DFT results

cubic Yb (110)/cubic CdTe (110) Schottky contact
functional: r2SCAN+rVV10 with HSE06 band edges
remark: this method failed a lab check: a barrier's change between two metals on one substrate
electron Schottky barrier: -0.174 eV
hole Schottky barrier: 1.46 eV

P21/m TaSe3(10-2) on I-42d MgGeAs2(110), fit 2
functional: r2SCAN+rVV10 with HSE06 band edges
remark: this method failed a lab check: a barrier's change between two metals on one substrate
electron Schottky barrier: 1.15 eV
hole Schottky barrier: 0.368 eV

Fm-3m YSb(100) on I-42d ZnSnSb2(100)
functional: r2SCAN+rVV10 with HSE06 band edges
remark: this method failed a lab check: a barrier's change between two metals on one substrate
electron Schottky barrier: 0.509 eV
hole Schottky barrier: -0.147 eV

hexagonal Ni<sub>3</sub>N (10-11)/monoclinic As<sub>2</sub>Se<sub>3</sub> (010) Schottky contact
functional: r2SCAN+rVV10 with HSE06 band edges
remark: this method failed a lab check: a barrier's change between two metals on one substrate
electron Schottky barrier: 1.09 eV
hole Schottky barrier: 0.873 eV

fcc Au (111)/monoclinic NiPS<sub>3</sub> (001) Schottky contact
functional: r2SCAN+rVV10 with HSE06 band edges
remark: this method failed a lab check: a barrier's change between two metals on one substrate
electron Schottky barrier: 0.976 eV
hole Schottky barrier: 2.02 eV

film of Bi (0001) on MgF<sub>2</sub> (101)
functional: r2SCAN+rVV10 with HSE06 band edges
electron Schottky barrier: 2.80 eV

tetragonal TaMoN (001)/cubic SrSe (100) Schottky contact
functional: r2SCAN+rVV10 with HSE06 band edges
remark: this method failed a lab check: a barrier's change between two metals on one substrate
electron Schottky barrier: 0.136 eV
hole Schottky barrier: 2.80 eV

C15 NdMg<sub>2</sub> (110)/SiC (110) [F-43m] Schottky contact
functional: r2SCAN+rVV10 with HSE06 band edges
remark: this method failed a lab check: a barrier's change between two metals on one substrate; 4f levels left out
electron Schottky barrier: 0.735 eV
hole Schottky barrier: 1.49 eV

Fm-3m Pd(100) on P-3m1 La2O2S(01-11)
functional: r2SCAN+rVV10 with HSE06 band edges
remark: this method failed a lab check: a barrier's change between two metals on one substrate
electron Schottky barrier: 1.64 eV
hole Schottky barrier: 2.45 eV

tetragonal MnGa (101)/grossite CaAl<sub>4</sub>O<sub>7</sub> (100) Schottky contact
functional: r2SCAN+rVV10 with HSE06 band edges
remark: this method failed a lab check: a barrier's change between two metals on one substrate
electron Schottky barrier: 1.87 eV
hole Schottky barrier: 4.01 eV

bcc V (110)/trigonal Nd<sub>2</sub>O<sub>2</sub>Se (01-11) Schottky contact
functional: r2SCAN+rVV10 with HSE06 band edges
remark: this method failed a lab check: a barrier's change between two metals on one substrate; 4f levels left out
electron Schottky barrier: 0.535 eV
hole Schottky barrier: 2.45 eV

Zr/SiGe (110) contact
functional: r2SCAN with HSE06 band edges
electron Schottky barrier: 0.667 eV
hole Schottky barrier: 0.367 eV

WC/InAlAs<sub>2</sub> (001) contact
functional: r2SCAN with HSE06 band edges
remark: this method failed a lab check: a barrier's change between two contacts on one III–V crystal; this method failed a lab check: a barrier's change between two nitrides or other such compounds on Si or Ge
electron Schottky barrier: 0.423 eV
hole Schottky barrier: 0.937 eV

monolayer antimonene on IrO2(110)
functional: r2SCAN+rVV10 with HSE06 band edges
remark: the sheet didn't stay whole; this method failed a lab check: a barrier's change between two contacts, against spectra
electron Schottky barrier: 0.823 eV
hole Schottky barrier: 0.646 eV

orthorhombic SrSn (010)/monoclinic SrGeO<sub>3</sub> (11-1) Schottky contact
functional: r2SCAN+rVV10 with HSE06 band edges
remark: this method failed a lab check: a barrier's change between two metals on one substrate
electron Schottky barrier: 0.268 eV
hole Schottky barrier: 5.00 eV

P4/mmm MnPt(101) on Cmc21 Zn2PN3(100)
functional: r2SCAN+rVV10 with HSE06 band edges
remark: this method failed a lab check: a barrier's change between two metals on one substrate
electron Schottky barrier: 2.14 eV
hole Schottky barrier: 2.07 eV